First-principles data

Task: estimate the hybrid DFT (HSE06) result for a neutral Nb monovacancy in NbPd₄ [#87] (40-atom supercell, Nb-rich conditions) (remark: doubtful: it includes the strain energy of another functional's geometry).
Answer: E_f 3.46 eV

Task: estimate the DFT (LDA) result for a sheet of Ga6Se5S (remark: doubtful).
Answer: EA 4.09 eV